DFT results

Q: What does DFT (r2SCAN) give for an O atom (bonded to 3 In at 2.06 to 2.14 Å) in amorphous InGaO_x (In/Ga = 1/1) (quenched structure 8, no defects) (remark: such values missed their lab check; a learned potential made the glass)?
A: The C_Q (e²qQ/h) of ¹⁷O is 6.02 MHz and the EFG asymmetry parameter η is 0.42.

Q: What does ωB97X-D3(BJ) give for the transition state of the gas-phase oxidative addition NbHCp2 + NH3 → NbH2(NH2)Cp2 (reaction path with spin multiplicity 3)?
A: The imaginary-mode wavenumber (magnitude) is 512 cm-1, the net Hirshfeld charge on the first reactant moiety is 0.06 e and the net spin population on the first reactant fragment is 1.25.

Q: What does rev-vdW-DF2 give for the band of the symmetric C-H stretch of CH3 bonded to C (one mode per cell) at the reacting site after the step N-Hf(NH2)(NEtMe)2* + NH3 → N-Hf(NH2)2(NEtMe)* + HNEtMe (earlier: Hf(NEtMe)4 binds at N-H and loses NEtMe as HNEtMe, then NH3 replaces the grafted group's NEtMe with NH2, releasing HNEtMe) on β-Si3N4(0001) with 6.0 NH2 and 6.0 NH per nm² (1.5 nm² cell) (remark: such values missed their lab check in r2SCAN+rVV10; the product may have lower forms)?
A: The vibrational frequency in the harmonic approximation is 2933 cm-1.

Task: estimate the DFT-PBEsol result for a single Ni adatom on Pd(111).
Answer: shortest interatomic distance to Pd at the equilibrium adsorption site (lowest in energy) 2.38 Å, height h at the preferred adsorption site, above the top atom of the clean surface 1.74 Å, atoms-in-molecules (AIM) charge at the lowest-energy site 0.29 e, adatom local spin magnetic moment, magnitude, by Hirshfeld analysis at the energetically most favorable site 1.07 Bohr magnetons and ΔE_hcp-fcc 0.010 eV

Q: What does HISS give for an O vacancy near the interface of SiO2 on both polar faces of 4H-SiC (5.6 Å into the amorphous SiO2 from interface 2, the C face, (000-1), of 4H-SiC against SiO2, total charge 0, reaction: Si-Si + H2 → Si-H + H-Si) (remark: one path at one site in one model; not checked against measurements)?
A: The energy change from the isolated neutral site and gaseous H2 to the initial state is 0.03 eV, the transition-state energy, E_TS, with the bare neutral site and H2 in the gas phase as the energy zero is 2.61 eV and the E_FS relative to neutral site + H2(g) is -0.61 eV.

Q: What does r2SCAN+rVV10//rev-vdW-DF2 give for the reaction Co(Cp)* + H* → Co* + CpH* on Co/Si-terminated CoSi2(110) (remark: this method puts whole depositions too far uphill)?
A: The reaction energy with each species adsorbed separately is -0.63 eV.

Task: estimate the PBEsol ΔSCF on HSE06+D3(BJ) geometries result for an S atom (bonded to 3 Mo at 2.37 to 2.38 Å; 2.8 Å from the defect's centre; 1.5 Å into the monolayer MoS2 from the interface) at an S vacancy with added 2 F (charge -1; spin moment 1 μB; 0.7 Å into the monolayer MoS2 from the interface) in a stack of amorphous SiO2 on monolayer MoS2 (remark: atoms' shifts narrowly missed their lab check; one small model of the interface; includes a wider rearrangement of the stack; atoms move off their sites).
Answer: initial-state part of the S 2p shift (relative to the mean line inside the monolayer MoS2 without the defect) -0.33 eV and final-state (screening) part of the S 2p shift (relative to the mean line inside the monolayer MoS2 without the defect) 0.01 eV

Task: estimate the harmonic transition-state theory on rev-vdW-DF2 result for the reaction CH3OH* → CH3O* + H* on Ru(0001) precovered with 1.9 (Cp) per nm² (1.59 nm² cell) (remark: this method missed its lab check on clean surfaces' barriers; any barrier to entering the layer is left out).
Answer: common logarithm of the reaction probability per surface collision from the gas phase at 300 °C, layer blocking not included -1.4